Calculated properties

Compound; Symmetry; System; Method; Remark; Result; experimental value
non-crystalline In-Zn oxide of metal composition In:Zn = 1:5; -; "Zn atom (bonded to 4 O; 3.63 Å from the defect) at interstitial H (charge -1; as H on metal; nearest metals Zn at 1.6 Å, Zn at 1.7 Å, Zn at 2.9 Å, Zn at 3.2 Å and Zn at 3.2 Å)"; DFT (r2SCAN); "such values missed their lab check; a learned potential made the glass; usually not the lowest form at this charge; includes a lasting rearrangement of the glass; the sign means little, as η is near 1"; "nuclear quadrupole coupling constant C_Q of ⁶⁷Zn -13.4 MHz; electric field gradient asymmetry parameter 0.93"; -
pristine GaN(10-10); -; "N atom (in H3N2; bonded to H and N, and to Ga of the surface) of the adsorbed product of the step N2H4 → NHNH2* + H* (N2H4 dissociates at a bond to H), coverage = 1.01/nm2"; HSE06 ΔSCF on r2SCAN+rVV10 geometries; "its lab check passed, but had no case like this; the product may have lower forms"; "N 1s BE (vs. E_vac of the adsorbate-free surface, one-point calibration to experiment) 403.73 eV; N 1s chemical shift referenced to the substrate's own N 1s line 1.94 eV"; -
bare Ge(100) slab with p(2×2) dimer buckling; -; "surface Ge atom (bonded to 3 Ge, and to N of the adsorbate; 0.7 Å below the adsorbate-free surface's top heavy atom) beside intact adsorbed NH3, coverage = 0.78/nm2"; r2SCAN+rVV10; -; "shortest Ge–Ge bond length 2.46 Å; longest Ge–Ge bond length 2.57 Å; bond length between surface Ge and adsorbate N 2.12 Å"; -
water-induced Si-C bond scission in the SiF3-CH2SiH3 cluster model of SiC or SiCO in aqueous solution; -; associative route in pure H₂O, 3 explicit waters in addition to the reactants; DLPNO-CCSD(T)/CBS//B3LYP-D4 plus ωB97M-V/SMD solvation; this method missed its lab check; Gibbs free energy of the product complex relative to the separated reactants at 25 °C -53.7 kJ/mol; -
gas-phase dissociation YEt2(OH)⁻ (rearranged) → YEt2⁻ (rearranged) + OH; -; -; ωB97M-V//ωB97X-D3(BJ); not checked against measurements; E_diss at 0 K 5.12 eV; -
amorphous Si2N2O with surface densities of 1.7 NH2, 3.4 OH and 3.4 NH per nm²; -; "C atom (in CH3O3S, which has no bond to the surface; bonded to 3 H and S) of reacted MeSO3H (split into CH3O3S (with no bond to the surface) and H (on N)), coverage = 0.85/nm2"; r2SCAN ΔSCF on r2SCAN+rVV10 geometries; "its lab check passed, but had no case like this; one small patch, and a learned potential made the glass; the surface is metastable, as it has a lower form; other products may be lower"; C 1s BE (vs. E_vac of the adsorbate-free surface, one-point calibration to experiment) 290.14 eV; -
W_Cu at the Al-terminated θ-CuAl2(001)/O-terminated α-quartz SiO2(0001) coincidence interface; -; 1 solute per 1.08 nm², 3:5 surface unit cell match, twist angle 15°, SiO2 strain 3.5% and -0.4%; DFT-PBEsol; "the same calculation in r2SCAN missed its lab check; an idealized interface, with no sites tried inside the SiO2; the partner has distorted; the conductor would break within itself first; the fracture surfaces are metastable; the bare oxygen-rich face may have a lower form"; ΔW_sep per solute atom (Rice-Wang), solute on the CuAl2 fracture surface, negative for embrittlement 0.74 eV; -
hydroxylated α-Al2O3(0001) slab bearing 15.3 bridging OH per square nanometer of surface; -; band of the C-H stretch of CH bonded to two C and Ru (4 modes per cell) at the reacting site after the step O-H* + Ru(EtCp)2 → O-Ru(EtCp)* + EtCpH, cell covering 1.4 square nanometres; rev-vdW-DF2; "not checked against measurements; the product may have lower forms"; out-of-plane IR intensity per cell 3.5 km/mol; -
reaction RhO(EtCp)* → Rh(EtCp)* + O* on Rh(100); -; -; harmonic transition-state theory on optB88-vdW//rev-vdW-DF2; the same calculation in rev-vdW-DF2 missed its lab check on barriers; log10 of the reverse rate constant in s⁻¹ at 300 °C, per site at unit coverages 8.0; -
added Au atom in a-La2O3; -; q = 0, ensemble mean over amorphous models, lowest-energy site in each; DD-PBE0 on r2SCAN geometries; "not checked against measurements; a learned potential made the glass; charge or spin leaves the guest in some cells; the glass settled further in some cells"; solution energy relative to a free Au atom -0.63 eV; -
WF6/GaP(110), clean surface; -; coverage 0.80 × 10¹⁴ cm⁻², molecular state; r2SCAN+rVV10; this method missed its lab check; adsorbate binding energy Eb (more negative = stronger binding) -0.76 eV; -
H interstitial near the Al2O3–Si(001) interface; -; amorphous Al2O3 against the lower Si(001) face, interface 2, 0.8 Å into the Al2O3, with 1 O bond(s) at charge +1 and 1 Si bond(s) at charge -1; TASK; "one site in one model; one charge is only metastable; its depth differs with its charge; the same calculation in HSE06 missed its lab check"; thermodynamic charge-state transition energy (+1/-1) from the top of the silicon valence band -0.35 eV; -
non-crystalline In-Ga oxide of metal composition In:Ga = 3:1; -; O atom (bonded to 2 In and 1 Ga at 2.04 to 2.22 Å), defect-free quenched configuration #8; LAK on r2SCAN geometries; "such values missed their lab check; a learned potential made the glass"; ¹⁷O quadrupole coupling constant (C_Q) 4.70 MHz; -
monoclinic HfO2; P21/c; In on Hf's site next to interstitial H, in its lowest form at each charge; DD-r2SCAN; "the supercell may bias an open shell's anisotropy; not checked against measurements"; "lowest principal value of the elastic dipole tensor for q = +1, EF = E_VBM (positive = expansive) 2.6 eV; P2 (principal elastic dipole components ordered P1 ≤ P2 ≤ P3, positive = expansive), q = +1, EF = E_VBM 8.4 eV; highest principal component of the elastic dipole tensor, P_max (charge state +1, Fermi level at the valence band maximum, positive for expansion of the host) 9.2 eV"; -
cubic platinum; Fm-3m; (401) facet, stepped surface with (100) terraces, unreconstructed; LDA on rescaled PBEsol geometries; not checked against measurements; work function Φ 5.9 eV; Pt (fcc, Fm-3m): work function = 5.32 eV
Al(Me-amd)(C2H5)2* → Al(Me-amd)(C2H5)* + C2H5* on the Al/Ru-terminated RuAl(110) surface; -; Me-amd: N,N'-dimethylacetamidinate; rev-vdW-DF2; this method missed its lab check; "activation energy (Ea) relative to the adsorbed reactant state 0.37 eV; transition-state energy relative to the gas-phase reactant -2.01 eV"; -
the product complex of the gas-phase protolysis Cu(dmap)2 + HCOOH → Cu(HCOO)(dmap) + Hdmap; -; "doublet; Hdmap: 1-dimethylamino-2-propanol, dmap: 1-dimethylamino-2-propoxide"; ωB97M-V//ωB97X-D3(BJ); not checked against measurements; ΔH_298 with respect to the isolated reactants -109.7 kJ/mol; -
IrSi; Pnma; cleavage on the (001) plane, MnP-type structure, axes b < a < c, cut between atomic planes 0.79 Å apart, with Si outermost on both sides; RPBE on rescaled r2SCAN geometries; "not checked against measurements; may be of another magnetic state"; "relaxed work of separation W_sep in the 1×1 surface cell (both surfaces combined) 3.96 J m-2; rigid W_sep (both faces together, unrelaxed) 4.34 J m-2; critical stress σc for rigid cleavage, estimated at the r²SCAN peak-stress opening 31.8 GPa"; -
Mg/Hf co-substituted wurtzite-type AlN with cation fractions x_Mg = 25% and x_Hf = 25% and the dopants segregated into completely filled [0001] columns; -; Al24Mg12Hf12N48 supercell, cell shape and volume relaxed to zero stress; r2SCAN+rVV10; this method missed its lab check; "ε∞,⊥ 4.91; high-frequency dielectric constant parallel to the c axis 5.26"; -
monoclinic ZrO2; P21/c; Ca on Zr's site next to Ge on Zr's site, in its lowest form at each charge; hybrid DFT (HSE06); "the pair may not be bound; its two charges lie on unlike sites or axes; not checked against measurements"; "(-2/-4) charge transition level above the VBM at -1.5% hydrostatic volume change 4.387 eV; (-2/-4) charge transition level above the VBM at +1.5% hydrostatic volume change 4.131 eV; ε(-2/-4) − E_VBM at -2% biaxial (001) strain 4.669 eV; ε(-2/-4) − E_VBM at +2% biaxial (001) strain 3.893 eV; Fermi level above EV at which the stable charge state changes between -2 and -4, at -1% strain under uniaxial stress along [100] 4.323 eV; Fermi level above EV at which the stable charge state changes between -2 and -4, at +1% strain under uniaxial stress along [100] 4.177 eV"; -
tetragonal niobium trialuminide; I4/mmm; D0_22, constant P = −2 GPa, tension ∥ [001], other stress components relaxed, stress and strain relative to the hydrostatic reference; DFT (r2SCAN); past the first instability in r2SCAN; "minimum Nb–Al distance at maximum stress among atoms that are neighbors in the unstrained crystal 2.69 Å; largest separation of initially neighbouring niobium and aluminum atoms at the highest stress reached 3.30 Å; shortest Al–Al bond length at peak stress among bonds present in the unstrained crystal 2.69 Å; longest Al–Al bond length at peak stress (bonds as defined in the unstrained crystal) 3.30 Å"; -
(V_O + 2H) defect near the interface of orthorhombic Hf0.5Zr0.5O2(100) on an amorphous SiO2 layer; -; at a depth of 1.9 Å in amorphous SiO2 from interface 1; hybrid DFT (HSE06); "one site in one model; the passivant doesn't stay bonded at the defect; this method missed its lab check"; "trap level Et(+2/0) referenced to EV of orthorhombic Hf0.5Zr0.5O2 3.67 eV; trap level Et(0/-2) referenced to EV of orthorhombic Hf0.5Zr0.5O2 4.66 eV"; -
β-trisilicon tetranitride; -; Si-site Pd, charge +1, spin 1/2, about Cs symmetry, nucleus: N with 2 Si at 1.75 Å and 1 Pd at 1.98 Å, 1.98 Å from the atom with the most spin; hybrid DFT (HSE06); -; p-orbital spin population in the atom's PAW sphere 0.092 electrons; -
amorphous InGaZnO4 slab bearing 6.9 OH per square nanometer of surface; -; "band of the rock of SiH3 bonded to O (mixed with the skeletal bend at SiH3 bonded to O; 2 modes per cell) at the reacting site before the step O-SiH3* + H2O → O-SiH2(OH)* + H2 (earlier: SiH3(NiPr2) binds at O-H and loses NiPr2 as HNiPr2), cell covering 1.2 square nanometres"; DFT-PBEsol; "such values missed their lab check in r2SCAN+rVV10; one small patch, and a learned potential made the glass"; harmonic freq. (intensity-weighted avg.) 693 1/cm; -
gaseous Si(tBu)Cl2; -; name: (tert-butyl)dichlorosilicon; binary-encounter-Bethe (BEB) theory on G0W0 levels//ωB97X-D3(BJ); not checked against measurements; "electron-impact total ionization cross section (TICS) at 10 eV 0.195 Å²; electron-impact total ionization cross section (TICS) at 12 eV 0.603 Å²; electron-impact total ionization cross section (TICS) at 15 eV 2.96 Å²; electron-impact total ionization cross section (TICS) at 20 eV 8.15 Å²; electron-impact total ionization cross section (TICS) at 30 eV 15.3 Å²; electron-impact total ionization cross section (TICS) at 50 eV 20.8 Å²"; -
RuSi; Pm-3m; Br migration by the interstitial mechanism, on the way Br takes a site of Si and pushes that atom out, under 1 bar each of HBr and H2, as if the solution stayed dilute and no compound formed; RPBE + harmonic transition-state theory on rescaled r2SCAN geometries and vibrations; "not checked against measurements; the small cell strains the interstitial, raising its energy; the small cell strains the saddle, raising its energy; one saddle of the network is mostly a move of host atoms, with an assumed prefactor; the barrier differs much at the rougher settings that chose the path"; "log₁₀ of the permeability Φ (atoms m⁻¹ s⁻¹) at 100 °C -142.3; log₁₀ of the permeability Φ (atoms m⁻¹ s⁻¹) at 400 °C -71.2; log₁₀ of the permeability Φ (atoms m⁻¹ s⁻¹) at 800 °C -38.2"; -
pristine Cu2O(111); -; "C atom (in CH3O3S; bonded to 3 H and S) of reacted MeSO3H (split into CH3O3S (on Cu) and H (on O)), coverage = 0.81/nm2"; HSE06 ΔSCF on r2SCAN+rVV10 geometries; "its lab check passed, but had no case like this; another termination may be more stable; the surface is metastable, as it has a lower form; includes a rearrangement of the slab; other products may be lower; less sure, as electrons probably drifted into a level that the hole pulls down"; C 1s BE (vs. E_vac of the adsorbate-free surface, one-point calibration to experiment) 290.97 eV; -
isolated W atom adsorbed at the B-type ledge of Ag(111) (triangular microfacet geometry); -; -; RPBE; "the same calculation in r2SCAN+rVV10 missed its lab check on metal adatoms; the adatom is metastable, as it's lower once it enters or rearranges the surface"; adsorption energy at the base of the step, with respect to an isolated atom (negative means binding) -2.633 eV; -
a-In–Ga–Zn–O with cation ratio In:Ga:Zn = 1:2:1; -; "O atom (bonded to 1 In and 2 Ga; 3.38 Å from the defect) at an O vacancy with one H 3.3 Å away (charge -1; as H on metal; the missing O was bonded to 2 Ga and 1 Zn; the metals nearest to the vacant site are In at 1.5 Å, Ga at 1.8 Å, Zn at 2.1 Å, In at 3.2 Å and Ga at 3.3 Å)"; LAK on r2SCAN geometries; "such values missed their lab check; a learned potential made the glass; metals trap two of the electrons, and in HSE06 such forms are almost never as stable as charge +1"; ¹⁷O quadrupole coupling constant (C_Q) 4.93 MHz; -
pristine Si0.5Ge0.5(100) with buckled dimers in a p(2×2) arrangement; -; intact adsorbed Si2Cl6, coverage = 0.82/nm2; r2SCAN on r2SCAN+rVV10 geometries; "one random arrangement of the alloy; at best metastable, as a reacted form is lower"; change in the vacuum energy level from the adsorbate-free to the adsorbate-covered surface 0.43 eV; -
SiCl3I adsorbed on Ni/Si-terminated NiSi(010) (axes b < a < c); -; -; rev-vdW-DF2; this method missed its lab check; "adsorption energy ΔE_ads (exothermic negative) -0.62 eV; energy of formation from HCl(g), SiH4(g), HI(g) and H2(g) -3.62 eV"; -
Zr(CH3)2Cp2 adsorbed on Si-terminated ZrSi2(021) (axes c < a < b); -; -; rev-vdW-DF2; this method missed its lab check on binding energies; "ΔG of adsorption at 200 °C and a pressure of 10 Pa, harmonic adsorbate model 0.23 eV; ΔG of adsorption at 300 °C and a pressure of 10 Pa, harmonic adsorbate model 0.53 eV; ΔG of adsorption at 400 °C and a pressure of 10 Pa, harmonic adsorbate model 0.82 eV"; -